{"compound": "Ba2Mg6Si2Ge", "space_group": "Amm2, No. 38", "method": "r2SCAN", "mean distance from Si to its 5 nearest neighbours [Å]": 2.777}